We ran LAK on the (110) surface of MgHN (Ama2) (5.3-Å-thick slab) and found that its ionization energy is 4.7 eV.